DFT results

Crystal	Functional	Linear dichroism of the S K edge [Mb]	Depth of the S K edge's first peak under the conduction band by the Bethe-Salpeter equation [eV]
alpha-tetraphosphorus tetrasulfide	BSE on r2SCAN	0.66	1.5